{"formula": "gaseous Zr(OMe)4(NCMe)⁺", "case": "doublet, cation of: (acetonitrile)tetramethoxozirconium", "xc": "ωB97X-D3(BJ)", "Hirshfeld atomic charge of Zr [e]": 0.83, "lowest Hirshfeld charge on a single methoxo ligand [e]": -0.15, "maximum methoxo ligand charge (Hirshfeld) [e]": 0.27, "Hirshfeld fragment charge, MeCN [e]": 0.34, "Hirshfeld ρs(Zr)": 0.00, "minimum Hirshfeld α − β electron population of a single OMe ligand": 0.00}